First-principles data

- anti-Ruddlesden-Popper Ba₄Bi₂O, gap: HSE06, wavelength: 589, thickness: 500: r2SCAN with spin-orbit coupling, by independent particles and with the shift to HSE06's gap, where absorption reaches 1 per μm absorption onset (α = 1 μm⁻¹) with SOC 0.63 eV